Q: What does LDA give for SrIrGaO6(11-20) (space group P312) (thickness t = 10.3 Å)?
A: The ionization potential is 6.02 eV.

Q: What does r²SCAN+rVV10 give for CuGaOS(1 1 0) (space group P21/c) (thickness t = 8.9 Å)?
A: The ionization potential is 5.58 eV.

Q: What does HLE17 give for the (010) surface of InAl2As3 (space group Pmn21) (12.4 Å film)?
A: The ionization potential is 6.22 eV.

Q: What does HISS+SOC give for barium metatitanate(1 1 0) (space group C2/c) (thickness t = 15.1 Å)?
A: The ionization potential is 7.06 eV.